crystal & symmetry & system & theory & remark & result \\
\hline
CF$_{3}$C(O)CCO(a) → CC(CF$_{3}$)O(a) + CO(a) on the rhodium (100) surface & - & - & RPBE//rev-vdW-DF2 & - & activation energy from the adsorbed reactant 0.52 eV \\
the gas-phase abstraction SiH2I2 + F → SiHI2 + HF & - & - & ωB97X-D3(BJ) & - & molar reaction entropy Δ$_{r}$S at T = 298 K and p = 1 bar 24.4 J/(mol K); ZPE contribution to the enthalpy of reaction 0.2 kJ/mol \\
ordered Mg$_{0.125}$Zn$_{0.875}$Se & F$\bar{4}$3m & Cr$_{\mathrm{i}}$, an ordered alloy & r2SCAN meta-GGA & - & QTAIM charge of the Cr atom with the defect in the +2 charge state 1.10 e; QTAIM charge of the Cr atom with the defect in the +1 charge state 0.78 e \\
HfSSe on ZrS$_{2}$ with the S plane at the interface (S-Hf-Se upward), sliding from AbC AcB to AbC BaC stacking & - & sites lettered from the bottom, anions in capitals, strained to a common lattice & rev-vdW-DF2 & not checked against measurements & lattice constant a 3.667 Å; change in electrostatic potential difference across the slab (vacuum above minus vacuum below) -72.1 mV; switchable P_2D (half the absolute change in vertical dipole per area) 0.319 pC/m \\
elemental ruthenium & P6$_{3}$/mmc & pair of substitutional titanium (replacing ruthenium) and interstitial nitrogen atoms, 96-site supercell, 3.36 Å apart, sharing 3 host neighbours, N beside 6 Ru & r2SCAN meta-GGA & - & excess relaxation volume of the pair over the two separated defects combined -0.2 Å^3; largest displacement among the host lattice atoms 0.13 Å; q$_{Bader}$(Ti) 1.42 e; minimum Ti-Ru distance 2.63 Å; distance of the titanium atom from its nominal lattice position 0.05 Å; q$_{Bader}$(N) -1.09 e \\
intermediate of the gas-phase abstraction Ti(N(CH3)2)2Cl2 + H → Ti(N(CH3)2)2Cl + HCl & - & doublet, with both the old and the new bonds, off the path & PW6B95-D3(BJ)//ωB97X-D3(BJ) & not checked against measurements & relative enthalpy ΔH at 298 K (isolated reactants taken as zero) -36.7 kJ/mol \\
Si3Ge (P-4m2) with Tl on 12.5% of the Ge sites (1.5×10²¹ cm⁻³) & - & ordered alloy, periodic array of neutral dopants, at the undoped r2SCAN lattice, no spin-orbit coupling & LAK on r²SCAN geometries & the same calculation in HSE06 missed its lab check; the band is ill-defined at some k-points; the mass is rough, as the band is strongly mixed & hole optical mass 0.402 m₀; unscreened plasma frequency 2.27 eV \\
diamond cubic Si & Fd-3m & Bi on Si's site, charge 0, spin 1/2, about Td symmetry, nucleus: Bi with 4 Si at 2.63 Å, part of the defect, 2.63 Å from the atom with the most spin & PBEsol on HSE06 geometries & the cell is far too small for this state; the isotropic part lacks core polarization & isotropic ²⁰⁹Bi hyperfine coupling a 2534 MHz; anisotropic ²⁰⁹Bi hyperfine constant b (A∥ = a + 2b) 0.00 MHz \\
clean Ni(100) surface & - & etch step NF3(g) → 2 F (each on 2 Ni) + NF (on 4 Ni) (NF3 breaking its N-F bond), 0.96 nm² cell & r²SCAN+rVV10 & not checked against measurements; no saddle was found & E$_{TS}$ − E$_{IS}$ 0.00 eV \\
TiN(111), with a full layer of NH in the places of the next N & - & Cl atom (in ClH2Si; bonded to Si; accepting 2 H bonds from N) of the adsorbed product of the step N-H* + SiH2Cl2 → N-SiH2Cl* + HCl, coverage 1.08 per nm² & r²SCAN ΔSCF on r²SCAN+rVV10 geometries & not checked against measurements; an idealized termination; the product may have lower forms; the hole is probably overscreened in this small cell & BE(Cl 2p3/2) + Φ(adsorbate-free surface) − BE(Cl 2p3/2, Cl bonded to Si in SiH$_{2}$Cl$_{2}$ gas) -3.62 eV; Cl 2p3/2 BE shift due to final-state effects, referenced to Cl bound to Si in SiH$_{2}$Cl$_{2}$ vapor (WF of the adsorbate-free surface added to the BE) -1.94 eV \\
amorphous gallium zinc oxide with an atomic Ga:Zn ratio of 5:1 & - & Ga atom (bonded to 4 O; 3.36 Å from the defect) at an O vacancy with one H 2.4 Å away (charge -1; as H on metal; the missing O was bonded to 3 Ga; the metals nearest to the vacant site are Ga at 1.5 Å, Ga at 1.7 Å, Ga at 2.1 Å, Ga at 3.1 Å and Zn at 3.4 Å) & HSE06 on r²SCAN geometries & such values missed their lab check; a learned potential made the glass; metals trap two of the electrons & NQCC C_Q for Ga-71 7.7 MHz \\
alpha-quartz silicon(IV) oxide & - & O$_{\mathrm{i}}$-Zr$_{\mathrm{Si}}$ complex, net spin 1 μB at charge -1 and 0 μB at charge -2, in a metastable form at charge -2 & DD-r²SCAN & - & generalised configuration coordinate offset ΔQ between the -1 and -2 charge states 12.38 amu^½ Å; largest single-atom relaxation between charge states -1 and -2 2.13 Å \\
gaseous SiH3Me & - & name: methylsilane & binary-encounter-Bethe (BEB) theory on Hartree-Fock orbitals with an ωB97M-V threshold & this method missed its lab check & peak electron-impact TICS 7.31 Å² \\
zinc-blende gallium monophosphide & - & Ge$_{\mathrm{P}}$, charge 0, spin 1/2, about C1 symmetry, nucleus: P with 4 Ga at 2.35 to 2.37 Å, 3.83 Å from the atom with the most spin & HSE06 hybrid DFT & sensitive to the k-mesh & integrated spin magnetization in the atom's Voronoi volume 0.029 electrons; net s-electron spin within the atom's projector augmented-wave sphere 0.001 electrons; p-projected spin magnetization within the atom's PAW sphere 0.018 electrons \\
near-interface hydrogen interstitial in SiO$_{2}$/4H-SiC(11$\bar{2}$0) & - & 1.8 Å into the amorphous SiO2 from interface 1, bonded to 1 O at charge +1, bonded to 1 O at charge -1 & HSE06 hybrid DFT & one site in one model; the H stays a proton, with its electrons on the stack's own atoms & total spin magnetisation in charge state 0 1 μB; closest-neighbor bond length of the H atom, to O, charge state 0 0.958 Å; intrinsic atomic orbital (IAO) partial charge of H in charge state 0 0.42 e; largest Hirshfeld-projected spin on any one atom, an C atom, charge state 0 0.60 μB \\
CoCp2 adsorbed on bare wurtzite ZnO(10-10) & - & coverage 0.75 per nm², intact & r²SCAN+rVV10 & not checked against measurements; the gap nearly closes, so it's sensitive to the cell and method & adsorption energy E$_{ads}$ (negative = exothermic) -1.30 eV \\
monoclinic ZrO2 & P21/c & Nb on Zr's site next to a vacancy of O, charge -2, spin 1/2, on the O site with 4 Zr at a mean 2.21 Å, about C1 symmetry, nucleus: Zr with 6 O at 2.08 to 2.26 Å, 3.2 Å from the atom with the most spin & DD-PBE0 on HSE06 geometries & not checked against measurements & ⁹¹Zr quadrupole coupling constant C$_{Q}$ -27.8 MHz \\
rutile-type SnO$_{2}$(110) slab with 0.8 HF per nm² adsorbed on its originally bare surface & - & 1.29 nm² cell & r²SCAN+rVV10 & sensitive to the slab's thickness & mean Bader charge before modification of surface O bonded to 1 H of the added atoms -1.22 e; post-modification mean Bader charge of surface O bound to 1 added H -1.26 e; mean d(O–Sn) of intact back bonds, pre-modification, surface O receiving 1 added H 1.978 Å; final mean length of surviving O–Sn back bonds at surface O coordinated by 1 added H 2.114 Å \\
acac dissociation from adsorbed Al(acac)I2 to AlI$_{2}$* + acac* on Al-terminated NiAl(100) & - & acac: acetylacetonate & harmonic transition-state theory on r²SCAN+rVV10//rev-vdW-DF2 & the same calculation in rev-vdW-DF2 missed its lab check on barriers; a lower path, on which other bonds change too, may exist; only an estimate, as no saddle converged & log10 of the rate constant of the forward reaction in s⁻¹ at 200 °C 0.8; log10 of the rate constant of the forward reaction in s⁻¹ at 300 °C 3.0; log10 of the rate constant of the forward reaction in s⁻¹ at 400 °C 4.5; log10 of the reactive uptake coefficient per gas-surface collision at T = 300 °C 0.0 \\
the (0001) twin boundary in WC-type TaN & - & pulled along its normal at 0 K with the lateral lattice held, 16-site bicrystal 2.9 Å across at its narrowest with boundaries 11 Å apart, 520 eV cutoff, strain counted from the clean bicrystal's length, tension positive & RPBE & - & normal stress σ at a strain of 16.5% 74.3 GPa; normal stress σ at a strain of 17.25% 73.7 GPa; normal stress σ at a strain of 18% 72.9 GPa \\
disilicon dinitride oxide & - & recoil event initiated on the silicon sublattice, sinoite structure, axes c < b < a, bonded to 3 N and 1 O, 200-atom cell at 0 K, kicked along [0.4 -1 0.14], 32° from pointing at a bonded neighbour, on a line that passes 0.5 Å from the Si atom 3.0 Å ahead, one trajectory after a recoil of 61.6 eV & r²SCAN molecular dynamics & - & number of nitrogen vacancies remaining 1; number of oxygen vacancies remaining 0.00; number of silicon vacancies remaining 0.00; number of displaced atoms remaining (interstitial, off-site or antisite) 6; number of replacement atoms (excluding antisites) 0.00; final PKA distance d$_{final}$ from its starting site 1.5 Å \\
gaseous ZnMe(CF3) & - & name: methyl(trifluoromethyl)zinc & G0W0@ωB97X-D3(BJ)//ωB97X-D3(BJ) & not checked against measurements & electron binding energy of occupied level 14, numbered downward from the highest with degenerate levels taken together 39.8 eV \\
amorphous In-Ga oxide (In:Ga = 2:1) & - & In atom (bonded to 6 O; 2.55 Å from the defect) at interstitial H (charge -1; as a hydroxyl; nearest metals In at 2.5 Å, In at 2.7 Å, In at 2.7 Å, In at 2.7 Å and In at 2.8 Å) & HSE06 on r²SCAN geometries & such values missed their lab check, which had only other elements; a learned potential made the glass; metals trap two of the electrons, and in HSE06 such forms are almost never as stable as charge +1; includes a lasting rearrangement of the glass & ¹¹⁵In quadrupolar coupling constant C_Q -166 MHz \\
single interstitial Ru atom in a-Y$_{2}$O$_{3}$ & - & charge +3, Fermi level at mid-gap, mean over cells' lowest sites & r²SCAN+rVV10 on r²SCAN geometries & not checked against measurements; a learned potential made the glass; the glass settled further in some cells & solution energy referenced to bulk Ru 2.79 eV; solution energy (atomic Ru reference) -3.88 eV \\
In-Ga-Zn oxide (amorphous, 5:1:6 metal atomic ratio) & - & Zn atom (with a share of the trapped electrons; neighbours O at 1.96, 2.07 and 2.07 Å; nearest metal Zn at 2.75 Å; 1.81 Å from the defect) at an O vacancy with one H 3.3 Å away (charge -1; as H on metal; the missing O was bonded to 2 In and 2 Zn; the metals nearest to the vacant site are In at 1.6 Å, Zn at 1.8 Å, Zn at 2.0 Å, Zn at 2.3 Å and Zn at 3.6 Å) & LAK on r²SCAN geometries & such values missed their lab check; a learned potential made the glass; it may ionize in a larger cell; metals trap two of the electrons, and in HSE06 such forms are almost never as stable as charge +1 & QCC C_Q for Zn-67 -15.9 MHz; quadrupole asymmetry parameter η 0.54 \\
homogeneous gas-phase protolytic reaction between Si(CH$_{3}$)$_{4}$ and CH$_{3}$CH$_{2}$OH producing Si(CH$_{3}$)$_{3}$(OCH$_{2}$CH$_{3}$) and CH$_{4}$ & - & - & transition-state theory with Eckart tunneling on CCSD(T)//ωB97X-D3(BJ) & the same calculation in ωB97M-V missed its lab check on rates & log₁₀ of the rate coefficient in cm³ molecule⁻¹ s⁻¹ at 100 °C in the high-pressure limit -40.7; log₁₀ of the rate coefficient in cm³ molecule⁻¹ s⁻¹ at 200 °C in the high-pressure limit -35.2; log₁₀ of the rate coefficient in cm³ molecule⁻¹ s⁻¹ at 300 °C in the high-pressure limit -31.5; log₁₀ of the rate coefficient in cm³ molecule⁻¹ s⁻¹ at 400 °C in the high-pressure limit -28.9 \\
As vacancy with added F near the interface of Al$_{2}$O$_{3}$ on cation-terminated In$_{0.5}$Ga$_{0.5}$As(001) & - & 2.0 Å into the In0.5Ga0.5As from interface 1, the upper cation-terminated (001) face of In0.5Ga0.5As against Al2O3 & HSE06 hybrid DFT & one site in one model; its depth differs with its charge & total spin magnetisation in charge state +1 1 μB; closest-neighbor bond length of the F atom, to Ga, charge state +1 1.952 Å; intrinsic atomic orbital (IAO) partial charge of F in charge state +1 -0.52 e; largest Hirshfeld-projected spin on any one atom, an In atom, charge state +1 0.55 μB \\
Ga-on-Si substitution near the SiO$_{2}$/polar GaN interfaces & - & 1.3 Å into the amorphous SiO2 from interface 2, the N face, (000-1), of GaN against SiO2, at a site bonded to 1 N + 3 O & HISS & one site in one model; shallow levels aren't counted & preferred charge state in the p-type limit (Fermi level at the GaN VBM) 1 e; charge state with the lowest formation energy for E$_{F}$ at the CBM of GaN -1 e \\
hexagonal La$_{2}$O$_{3}$(0001) hydroxylated to 10.0 OH groups/nm² & - & C atom (in C3H7AlO; bonded to H, O and 2 C) of the adsorbed product of the step O-H* + O-AlMe(OiPr)* → (O)2Al(OiPr)* + CH4 (earlier: AlMe2(OiPr) monomer binds at O-H and loses Me as CH4), coverage 0.83 per nm² & PBEsol ΔSCF on r²SCAN+rVV10 geometries & its lab check passed, but had no case like this; one of several forms of this termination; the surface is metastable, as it has a lower form; the product may have lower forms; a little less sure, as it converged slowly & E$_{B}$(C 1s) (adsorbate-free surface E$_{vac}$ = 0, calibrated to one experimental line) 290.54 eV \\
amorphous indium gallium oxide with an atomic In:Ga ratio of 1:5 & - & O atom (bonded to 1 In and 2 Ga; 3.32 Å from the defect) at interstitial H (charge -1; as a hydroxyl; nearest metals Ga at 2.6 Å, Ga at 2.7 Å, Ga at 2.8 Å, Ga at 2.9 Å and Ga at 3.0 Å) & LAK on r²SCAN geometries & such values missed their lab check; a learned potential made the glass; metals trap two of the electrons, and in HSE06 such forms are almost never as stable as charge +1; includes a lasting rearrangement of the glass & ¹⁷O quadrupolar coupling constant C_Q 3.32 MHz \\
Nb & Im-3m & vanadium (V, which isn't a vacancy) on Nb's site next to a vacancy of Nb, in the lowest form on its migration path & DFT (PBEsol) & this method missed its lab check & lowest eigenvalue of the elastic dipole tensor (positive for lattice expansion) -14.4 eV; second-largest principal component of the elastic dipole tensor (positive if the defect expands the lattice) -14.4 eV; largest principal value of the elastic dipole tensor (positive for lattice expansion) -13.1 eV \\
a-Al$_{2}$O$_{3}$ (7.2 OH/nm²) & - & reacted Ta(NtBu)(NEt2)3 (turned into C16H41N4Ta (with H2 from the slab, on O)), coverage 0.45 per nm² & r²SCAN on r²SCAN+rVV10 geometries & one small patch, and a learned potential made the glass; the surface is metastable, as it has a lower form; other products may be lower & vacuum level (VL) shift due to the adsorbate, referenced to the adsorbate-free surface -0.51 eV \\